{"formula": "Si diffusion along the coincidence interface of Ir(111) with Ti-terminated TiN(111)", "case": "matched at 16:13 surface cells, rotated by 13.9°, TiN strained by 0.8% and 0.8%", "xc": "r²SCAN", "remark": "this method missed its lab check; an idealized interface; metastable, as the host can rebuild around the defect", "excess energy of the Si_Ir–V_Ir defect complex over the most favorable Si state there [eV]": 1.03}